Computed values

formula, symmetry, system, theory, remark, result
La2ScAlO6, R-3, -, r2SCAN0, doubtful: it includes the strain energy of another functional's geometry, energy relative to the composition-weighted average of LaAlO₃ and LaScO₃ in their R-3c forms 11.21 meV/atom
Zr2PbSi, Pmn21, "(100) surface, 4.0 Å film", DFT-PBE, doubtful, workfunction 3.9 eV